DFT results

[DFT-PBEsol] lutetium iron germanide (LuFeGe2) (space group Cmcm), (0 1 0) surface plane, no spin: surface energy = 1.01 J/m2
[DFT-r2SCAN] titanium molybdenum carbide (TiMoC2) (space group R-3m): calculated band gap = 0.00 eV
[r2SCAN+U] copper nickel tungsten oxide (Cu2NiWO5) (space group P-1): formation energy per atom = -1.41 eV/atom
[r2SCAN+rVV10] manganese tin sulfide (MnSnS2) (space group Pmn21): volume = 23.2 Å^3/atom
[DFT-r2SCAN] Cr2Si (space group P-62m), no spin: formation energy per atom = 0.06 eV/atom
[DFT-r2SCAN] indium molybdenum oxide (InMoO3) (space group R3c): G = 58 GPa, Young's modulus E = 159 GPa
[DFT-r2SCAN] ScNbO4 (scandium orthoniobate) (space group I41md): D_calc = 4.70 g/cm^3, energy relative to competing phases = 38 meV atom⁻¹, energy of cohesion = 6.96 eV/atom
[DFT-HSE06] barium manganese oxide (Ba2Mn2O5) (space group C2): calculated smallest valence-to-conduction band separation at the same k-point = 2.80 eV, calculated band-gap energy (incl. SOC) = 2.78 eV, D_calc = 5.95 g/cm^3, energy relative to competing phases = 32 meV atom⁻¹
[r2SCAN+rVV10] lithium iron selenide (LiFeSe2) (space group P3m1): formation energy per atom = -0.65 eV/atom
[DFT-r2SCAN] palladium telluride (Pd8Te) (space group I4/mmm): D_calc = 11.60 g/cm^3, energy relative to competing phases = 12 meV atom⁻¹, energy of cohesion = 4.02 eV/atom, total DOS at the Fermi energy = 0.99 per eV per atom
[DFT-r2SCAN] strontium niobium molybdenum oxide (Sr2NbMoO6) (space group P4/mbm): maximum atomic magnetic moment μ_max = 1.03 Bohr magnetons, volume magnetization μ0M = 0.00 T, magnitude of the spin polarization at the Fermi level = 0.00 %, energy of the lowest non-ferromagnetic order relative to the ferromagnetic state = -270 meV per magnetic atom
[r2SCAN+rVV10] lanthanum tin tantalum oxide (LaSnTaO6) (space group P21/c): formation energy per atom = -3.02 eV/atom